{"formula": "hexagonal TbPdTl", "sg": "P6̄2m, No. 189", "xc": "r2SCAN meta-GGA", "resistivity ρa at T = 300 K [uOhm cm]": 89, "resistivity parallel to c at 300 K [uOhm cm]": 30}
{"formula": "FeCo5Ga4", "sg": "P4/mmm", "xc": "DFT (PBEsol)", "resistivity ρa at T = 300 K [uOhm cm]": 12, "resistivity parallel to c at 300 K [uOhm cm]": 18}